r2SCAN+rVV10 predicts that the rhombohedral ClGaS(101̄7) surface [R3m, #160] has a surface energy σ of 0.41 J m⁻².